Calculated properties

When AuInO2 in R-3m is calculated with r2SCAN+rVV10, the D(E) averaged from about 0.4 eV below to about 0.4 eV above E_F is 0.110 states/eV per atom. We ran PBEsol on AlNi in C2/m, No. 12 and found that its D(E) averaged from about 0.4 eV below to about 0.4 eV above E_F is 0.444 states/eV per atom. We ran LDA on a neutral Se monovacancy (site 2 of 3) in TaMoSSe3 in P3m1, No. 156 (periodic cell with 24 atoms) (remark: doubtful) and found that its D(E) averaged from about 0.4 eV below to about 0.4 eV above E_F is 0.522 states/eV per atom. We ran LAK on Si-site Ge (next to 1 C) in Si7C in P-43m, No. 215 (1 in every 28 substituted) and found that its D(E) averaged from about 0.4 eV below to about 0.4 eV above E_F is 0.025 states/eV per atom. We ran LDA on Ta2W2Mo in I4mm (under +3% of biaxial strain in the (001) plane) and found that its D(E) averaged from about 0.4 eV below to about 0.4 eV above E_F is 0.581 states/eV per atom. When orthorhombic NiGe(010) (film 3.4 angstroms in thickness) is calculated with PBEsol, the D(E) averaged from about 0.4 eV below to about 0.4 eV above E_F is 0.647 states/eV per atom. We ran optB88-vdW on S-site P (site 3 of 4) in NbMo3S8 in Pmm2, No. 25 (doped with 6.25% phosphorus) (remark: doubtful) and found that its D(E) averaged from about 0.4 eV below to about 0.4 eV above E_F is 0.339 states/eV per atom. When a neutral Se-on-Sn antisite in AgSnSe2 in R-3m (28-atom cell) is calculated with PBEsol, the D(E) averaged from about 0.4 eV below to about 0.4 eV above E_F is 0.290 states/eV per atom. We ran r2SCAN+D3(BJ)+SOC on a neutral Hf monovacancy in HfZrC2 in R-3m, No. 166 (periodic cell with 28 atoms) and found that its D(E) averaged from about 0.4 eV below to about 0.4 eV above E_F is 0.285 states/eV per atom. When Ta2Nb2AsP3 in Pmm2, No. 25 is calculated with AM05, the D(E) averaged from about 0.4 eV below to about 0.4 eV above E_F is 0.225 states/eV per atom. We ran PBEsol on Bi substituting for Sb in sudburyite (PdSb) in P63/mmc (1 in 16) and found that its D(E) averaged from about 0.4 eV below to about 0.4 eV above E_F is 0.466 states/eV per atom. When Co3InN in Pm-3m, No. 221 is calculated with r2SCAN, the D(E) averaged from about 0.4 eV below to about 0.4 eV above E_F is 0.407 states/eV per atom, the spin polarization near E_F is -54.39 % and the largest atomic spin magnetic moment is 1.083 Bohr magnetons. We ran LDA on a neutral N vacancy (next to 3 Mo and 3 W) in WMo3N4 in P-6m2 (32-atom cell) and found that its D(E) averaged from about 0.4 eV below to about 0.4 eV above E_F is 0.413 states/eV per atom. When O-site N in RuO2 in P42/mnm, No. 136 (1 in every 16 substituted) is calculated with PBE, the D(E) averaged from about 0.4 eV below to about 0.4 eV above E_F is 0.631 states/eV per atom. We ran LDA on Sb4P3Cl3 in Pm, No. 6 and found that its D(E) averaged from about 0.4 eV below to about 0.4 eV above E_F is 0.184 states/eV per atom. When As substituting for S (next to 3 Ta) in TaMoS4 in P-6m2 (1 in 16) is calculated with PBE+D3(BJ), the D(E) averaged from about 0.4 eV below to about 0.4 eV above E_F is 0.367 states/eV per atom. We ran PBEsol on As substituting for Sn (site 1 of 3) in Au2CuSn3 in P-3m1 (1 in 18) and found that its D(E) averaged from about 0.4 eV below to about 0.4 eV above E_F is 0.342 states/eV per atom. We ran PBEsol on TiTaNbC3 in Pm, No. 6 and found that its D(E) averaged from about 0.4 eV below to about 0.4 eV above E_F is 0.316 states/eV per atom. When Ti2CN in R-3m, No. 166 is calculated with AM05, the D(E) averaged from about 0.4 eV below to about 0.4 eV above E_F is 0.328 states/eV per atom. We ran r2SCAN on Ti-site Pb (next to 1 C and 5 N) in Hf2Ti6CN7 in I4/mmm, No. 139 (1 in every 12 substituted) and found that its D(E) averaged from about 0.4 eV below to about 0.4 eV above E_F is 0.383 states/eV per atom. When Hf4CN3 in R-3m is calculated with SCAN, the D(E) averaged from about 0.4 eV below to about 0.4 eV above E_F is 0.231 states/eV per atom. We ran r2SCAN on Ir4Ni4Ge3Si5 in Pm, No. 6 and found that its D(E) averaged from about 0.4 eV below to about 0.4 eV above E_F is 0.301 states/eV per atom. We ran PBE on Mo-site W (site 3 of 4) in Mo4Se3Te5 in Pm, No. 6 (1 in every 8 substituted) and found that its D(E) averaged from about 0.4 eV below to about 0.4 eV above E_F is 0.355 states/eV per atom. When W4Mo in R-3m, No. 166 is calculated with PBEsol, the D(E) averaged from about 0.4 eV below to about 0.4 eV above E_F is 0.513 states/eV per atom. When Sn-site Al (site 2 of 2) in Ag3Zn3Sn2 in Pmm2, No. 25 (1 in every 8 substituted) is calculated with PBE (remark: doubtful), the D(E) averaged from about 0.4 eV below to about 0.4 eV above E_F is 0.289 states/eV per atom. When Cu-site Au in TiCuAl4 in I4/mmm, No. 139 (1 in every 4 substituted) is calculated with LDA (remark: doubtful), the D(E) averaged from about 0.4 eV below to about 0.4 eV above E_F is 0.712 states/eV per atom. When a neutral Mo monovacancy (site 2 of 2) in TiMo3N4 in P-6m2, No. 187 (periodic cell with 32 atoms) is calculated with PW91, the D(E) averaged from about 0.4 eV below to about 0.4 eV above E_F is 0.425 states/eV per atom. When Nb2W2Mo in Cm, No. 8 is calculated with LDA, the D(E) averaged from about 0.4 eV below to about 0.4 eV above E_F is 0.559 states/eV per atom. We ran PBEsol on TiMoN in P3m1, No. 156 and found that its D(E) averaged from about 0.4 eV below to about 0.4 eV above E_F is 0.422 states/eV per atom. When a neutral Au vacancy in AuSb2 in Pa-3 (24-atom cell) is calculated with PBEsol, the D(E) averaged from about 0.4 eV below to about 0.4 eV above E_F is 0.471 states/eV per atom. When Ti4Ge3Si5 in C2 is calculated with PBEsol, the D(E) averaged from about 0.4 eV below to about 0.4 eV above E_F is 0.361 states/eV per atom. When P-site Ge in Ca2Sc2CP2 in P-6m2, No. 187 (doped with 25% germanium) is calculated with WC, the D(E) averaged from about 0.4 eV below to about 0.4 eV above E_F is 0.283 states/eV per atom.